DFT results

At the r2SCAN on HSE06 geometries level, niobium incorporated on the hafnium sublattice paired with tin incorporated on the hafnium sublattice in monoclinic HfO2 in P21/c (charge 0, spin 1/2, about C1 symmetry, nucleus: Hf with 7 O at 2.03 to 2.25 Å, 3.28 Å from the atom with the most spin) (remark: hardly checked against measurements for such a metal; the isotropic part lacks core polarization) shows a Hf-177 isotropic HFCC of 5.70 MHz and a dipolar ¹⁷⁷Hf hyperfine coupling constant T (A∥ = a_iso + 2T) of 0.28 MHz.

According to r2SCAN on HSE06 geometries, hafnium incorporated on the aluminum sublattice paired with hafnium incorporated on the aluminum sublattice in α-Al2O3 in R-3c (charge +1, spin 1/2, about D3 symmetry, nucleus: Hf with 6 O at 2.01 to 2.15 Å, part of the defect and with the most spin, mean of 2 alike) (remark: hardly checked against measurements for such a metal; the orbital term is left out, and may be large; the isotropic part lacks core polarization) has a Hf-177 isotropic HFCC of 21.3 MHz and a dipolar ¹⁷⁷Hf hyperfine coupling constant T (A∥ = a_iso + 2T) of 3.75 MHz.

According to r2SCAN on HSE06 geometries, Mn on Hf's site in HfZrO4 in Pc (polar orthorhombic phase, Hf and Zr in alternate (001) planes, charge 0, spin 3/2, about C1 symmetry, nucleus: Hf with 7 O at 2.02 to 2.37 Å, 3.43 Å from the atom with the most spin) (remark: hardly checked against measurements for such a metal; the isotropic part lacks core polarization) has a Hf-177 isotropic HFCC of 1.96 MHz and a dipolar ¹⁷⁷Hf hyperfine coupling constant T (A∥ = a_iso + 2T) of 0.23 MHz.

According to DD-PBE0 on HSE06 geometries, hafnium incorporated on the lanthanum sublattice paired with hafnium incorporated on the lanthanum sublattice in hexagonal La2O3 in P-3m1 (charge -1, spin 1/2, about C1 symmetry, nucleus: Hf with 6 O at 2.10 to 2.17 Å, part of the defect, 3.79 Å from the atom with the most spin) (remark: this charge is never the stable one; the cell is far too small for this state; the isotropic part lacks core polarization) has a Hf-177 isotropic HFCC of 14.8 MHz and a dipolar ¹⁷⁷Hf hyperfine coupling constant T (A∥ = a_iso + 2T) of 0.28 MHz.

According to PBEsol on HSE06 geometries, Fe on Ga's site next to Hf on Ga's site in beta-Ga2O3 in C2/m (charge +1, spin 5/2, on the Ga site with 6 O at a mean 2.00 Å and the Ga site with 6 O at a mean 2.00 Å, about C1 symmetry, nucleus: Hf with 6 O at 2.01 to 2.15 Å, part of the defect, 3.13 Å from the atom with the most spin) (remark: hardly checked against measurements for such a metal; the isotropic part lacks core polarization) has a Hf-177 isotropic HFCC of 2.55 MHz and a dipolar ¹⁷⁷Hf hyperfine coupling constant T (A∥ = a_iso + 2T) of 0.18 MHz.

At the HSE06 level, hafnium incorporated on the silicon sublattice paired with magnesium incorporated on the silicon sublattice in β-Si3N4 (charge -1, spin 1/2, about Cs symmetry, nucleus: Hf with 5 N at 1.98 to 2.64 Å, part of the defect, 1.98 Å from the atom with the most spin) (remark: the isotropic part lacks core polarization) shows a Hf-177 isotropic HFCC of -26.8 MHz and a dipolar ¹⁷⁷Hf hyperfine coupling constant T (A∥ = a_iso + 2T) of 7.58 MHz.

At the HSE06 level, copper incorporated on the hafnium sublattice in hafnon (HfSiO4) (charge 0, spin 3/2, about Cs symmetry, nucleus: Hf with 8 O at 2.08 to 2.27 Å, 3.85 Å from the atom with the most spin) (remark: hardly checked against measurements for such a metal; a lower, rearranged state exists; the ground state is unsure; the isotropic part lacks core polarization) shows a Hf-177 isotropic HFCC of -5.77 MHz and a dipolar ¹⁷⁷Hf hyperfine coupling constant T (A∥ = a_iso + 2T) of -0.17 MHz.